Computed values

TlDyTe2 (R-3m)
functional: r2SCAN+rVV10
density-of-states mass of conduction electrons: 3.0 m0
effective DOS Nc (T = 300 K): 1.3e+20 cm^-3
gap to the next-higher conduction band: 0.53 eV
effective hole mass: 0.22 m0
valence-band density-of-states effective mass: 0.22 m0
effective DOS Nv (T = 300 K): 2.5e+18 cm^-3

Y2Co2Cu (Immm)
functional: r²SCAN
shear modulus: 36.5 GPa
E-modulus: 96.7 GPa
Poisson's coefficient ν: 0.32
mass per unit volume: 6.62 g/cm^3
bulk modulus under hydrostatic loading: 90.9 GPa
AU: 0.57

RbCeAgSe3 (Cmcm)
functional: r2SCAN+rVV10
VB1–VB2 splitting: 0.00 eV

Hf3Ni2Rh2As4 (Pm)
functional: r²SCAN
shear modulus: 63.7 GPa
E-modulus: 168 GPa
Poisson's coefficient ν: 0.32
mass per unit volume: 10.6 g/cm^3
bulk modulus under hydrostatic loading: 153 GPa
AU: 0.16

NiIrGa (C2/m)
functional: r²SCAN
Ir local moment: 0.13 Bohr magnetons

Ta2NbSb (P4_2/mmc)
functional: r²SCAN
wavelength of the reflectance dip: 580 nm
reflectance at the dip minimum: 53 %

Ni3VSe2S2 (Cmm2)
functional: r²SCAN
shear modulus: 24.1 GPa
E-modulus: 62.0 GPa
Poisson's coefficient ν: 0.29
mass per unit volume: 4.91 g/cm^3
bulk modulus under hydrostatic loading: 48.0 GPa
AU: 0.67

CeSc2Br6 (C2/m)
functional: r2SCAN+rVV10
energy above the convex hull: 68 meV per atom
cohesive energy per atom: 4.21 eV atom⁻¹
mass per unit volume: 4.58 g/cm^3

CdFe2I2Br6 (P-3)
functional: r2SCAN+U+rVV10
Fe-site μ_spin magnitude (incl. SOC): 3.82 Bohr magnetons
I-site μ_spin magnitude (incl. SOC): 0.17 Bohr magnetons

ScCrZn4 (F-43m)
functional: r²SCAN
interband contribution to ε2 at 0.5 eV: 33
interband contribution to ε2 at 0.75 eV: 26
interband contribution to ε2 at 1 eV: 20
interband contribution to ε2 at 1.25 eV: 24
interband contribution to ε2 at 1.5 eV: 32
interband contribution to ε2 at 2 eV: 31

CaAuAl4 (Cmcm)
functional: r²SCAN
stiffness coefficient c11: 145 GPa
stiffness coefficient c12: 37.7 GPa
stiffness coefficient c13: 62.9 GPa
stiffness coefficient c22: 186 GPa
stiffness coefficient c23: 40.8 GPa
stiffness coefficient c33: 115 GPa

Sc4GeSeS2 (P2/m)
functional: r²SCAN
DOS at the Fermi level: 0.36 per eV per atom

SrPd2O4 (I4_1/a)
functional: r²SCAN
nearest-neighbour Pd–O distance: 1.96 Å
nearest-neighbour Sr–O distance: 2.55 Å

Zr3GeN (Cmcm)
functional: r²SCAN
nearest-neighbour Zr–N distance: 2.26 Å
nearest-neighbour Zr–Ge distance: 2.74 Å

CsN3O4 (Pca2_1)
functional: r²SCAN
5p orbital population per Cs atom (occupied states): 6.0
occupied Cs 5p band centre relative to the VBM: -5.46 eV
2p orbital population per N atom (occupied states): 2.2
occupied N 2p band centre relative to the VBM: -4.99 eV
2p orbital population per O atom (occupied states): 4.4
occupied O 2p band centre relative to the VBM: -2.71 eV

SrMg11Al (C2/m)
functional: r²SCAN
K0: 38 GPa

Er2CuGe4O12 (P-1)
functional: r2SCAN+U
remark: 4f levels left out
energy above the convex hull: 23 meV per atom
mass per unit volume: 5.92 g/cm^3
μ_net without 4f moments: 1 μB per formula unit

SrLa3Rh8 (R3m)
functional: r²SCAN
product of resistivity and electron mean free path along the least favourable axis: 19.8 ×10⁻¹⁶ Ω m²

BaAcPd2P2 (P-3m1)
functional: r²SCAN
Ba 5d partial density of states at the Fermi level per eV per Ba atom: 0.11
Ac 6d partial density of states at the Fermi level per eV per Ac atom: 0.17
Ac 5f partial density of states at the Fermi level per eV per Ac atom: 0.050
Pd 4d partial density of states at the Fermi level per eV per Pd atom: 0.21
P 3p partial density of states at the Fermi level per eV per P atom: 0.28

TaNiPtZn (F-43m)
functional: r²SCAN
5d orbital population per Ta atom (occupied states): 4.2
mean energy of the filled tantalum 5d states measured from the Fermi level: -3.43 eV
3d orbital population per Ni atom (occupied states): 8.9
mean energy of the filled nickel 3d states measured from the Fermi level: -1.99 eV
5d orbital population per Pt atom (occupied states): 8.9
mean energy of the filled platinum 5d states measured from the Fermi level: -4.62 eV

Nd3Si2O8Cl (Pnma)
functional: r²SCAN
stiffness coefficient c11: 241 GPa
stiffness coefficient c12: 66.4 GPa
stiffness coefficient c13: 89.4 GPa
stiffness coefficient c22: 210 GPa
stiffness coefficient c23: 49.0 GPa
stiffness coefficient c33: 216 GPa

NiSi(BO3)2 (R-3)
functional: r2SCAN+U
net magnetic moment μ: 0.20 μ_B/atom

Li4(OH)3I (P2_1/m)
functional: r²SCAN
me*: 0.49 m0

La3YAg2 (Pmc2_1)
functional: r²SCAN
average Bader volume per La atom: 28.3 Å³
average Bader volume per Y atom: 22.7 Å³
average Bader volume per Ag atom: 36.7 Å³